The reaction O-H* + Ti(OiPr)4 → O-Ti(OiPr)3* + iPrOH (first ligand exchange) on hydroxylated monoclinic ZrO2 (-111) with terminal OH, bridging OH and H2O densities of 2.3, 2.3 and 2.3 nm⁻² respectively (1.33 nm² surface cell) was studied in r2SCAN+rVV10, where its H-O distance at the transition state (a bond that the reaction forms) equals 1.16 Å, its Ti-O distance at the transition state (a bond that the reaction forms) equals 1.99 Å, its O-H distance at the transition state (a bond that the reaction breaks) equals 1.29 Å, its Ti-O distance at the transition state (a bond that the reaction breaks) equals 2.32 Å and its lower bound on the transition state's imaginary frequency equals 724 cm-1.

A surface Al atom (bonded to 3 N, and to O of the adsorbate; 1.7 Å below the adsorbate-free surface's top heavy atom) beside intact adsorbed MeOH on (0001) surface of AlN with three fluorine atoms for every four outermost aluminum atoms (adsorbate coverage of 1.00 per nm²) was studied in r2SCAN+rVV10 (remark: the slab has an unscreened polarization field; a bond of the surface opens), where its shortest bond length Al-N equals 1.89 Å, its longest bond length Al-N equals 1.90 Å and its bond length Al-O (to the adsorbate) equals 1.84 Å.

A surface Hf atom (bonded to 5 O, and to S of the adsorbate; 1.6 Å below the adsorbate-free surface's top heavy atom) beside adsorbed atomic S on OH-terminated m-HfO2(-111) (terminal OH: 2.3 nm⁻², bridging OH: 2.3 nm⁻²) (adsorbate coverage of 0.76 per nm²) was studied in r2SCAN on r2SCAN+rVV10 geometries (remark: a bond of the surface opens), where its Bader charge of Hf (ground state) equals 2.60 e and its Bader charge of Hf (with the core hole, counting its charge) equals 2.71 e.

Within RPBE//rev-vdW-DF2, OH* on F-precovered Mo(321), 10.8 F nm⁻² (surface cell area 1.11 nm²) (remark: the same calculation in rev-vdW-DF2 missed its lab check on clean surfaces) is found to have a formation energy (against H2O(g) and H2(g)) of -0.33 eV and a change in adsorption energy from the clean surface (positive if weaker) of 1.12 eV.